1. bare CoSi2(111), ending in a Si-Co-Si trilayer, surface Si atom (bonded to 3 Co and 3 Si, and to Cl of the adsorbate; 0.1 Å below the adsorbate-free surface's top heavy atom) beside adsorbed atomic Cl, coverage 0.91 per nm²: r²SCAN+rVV10 min. Si-Co bond distance 2.22 Å, Si-Co bond length (max) 2.33 Å, Si-Si bond length (min) 2.55 Å, Si-Si bond length (max) 2.59 Å, interatomic distance of the Si-Cl bond (substrate to adsorbate) 2.16 Å